Simulation summary

Calculations on SrCa₄CdTe₆ (C2/m, #12) with HISS+SOC yield a theoretical E_g^dir of 2.255 eV and a directionally averaged hole effective mass (harmonic mean) of 0.352 m₀.
Calculations on CsCu3O2 (P-3m1) with vdW-DF3-opt2 yield a theoretical E_g^dir of 1.601 eV.
With MN15, we obtain for Ag₂Al₂Se₃Te (C2, #5) (biaxially strained by -2% in the (001) plane) a theoretical E_g^dir of 3.564 eV.
With HSE06 hybrid DFT, we obtain for FrRbAg₂Te₂ (P3̄m1, #164) (under +2.25% shear between [112̄0] and [11̄00]) a theoretical E_g^dir of 1.145 eV, a total energy per atom referenced to zero strain of 1.020 meV/atom and a stress in shear of 0.390 GPa.
With SCAN0, we obtain for Mo₃S₃Se₂Te (Cm, #8) (biaxially strained by -0.75% in the (001) plane) a theoretical E_g^dir of 2.756 eV.
Calculations on Rb₄Sr₄AsPBi₂ (I4mm, #107) with HSE06 hybrid DFT yield a theoretical E_g^dir of 1.302 eV.
With r2SCAN0, we obtain for HgMgSe2 (Pmc21) (+3.6% biaxial strain in the (001) plane) a theoretical E_g^dir of 2.268 eV.
With SCAN, we obtain for Rb₂LiRhBr₆ (P3̄m1, #164) (+2% uniaxial strain parallel to [112̄0]) a theoretical E_g^dir of 1.961 eV.
With HSE06 hybrid DFT, we obtain for KBeAs (P6̄m2, #187) a theoretical E_g^dir of 1.835 eV.
With TASK, we obtain for CaLaAgSe₃ (P2₁/m, #11) (in the CaLaAgTe₃ lattice) a theoretical E_g^dir of 2.320 eV.
With r2SCAN meta-GGA, we obtain for RuGa₂ (Fddd, #70) (biaxially strained by -2% in the (100) plane) a theoretical E_g^dir of 1.244 eV.
In experiments on unstrained ZnS (2H, P63mc), the band gap is 3.91 eV (2 K, gap at Gamma). With M06-SX, we obtain for hexagonal zinc sulphide (+1.2% uniaxial strain parallel to [112̄0]) a theoretical E_g^dir of 3.535 eV.